Simulation summary

r2SCAN meta-GGA run on NaCaCrH6 in No. 216 finished: total magnetic moment per atom = 0.00 μB/atom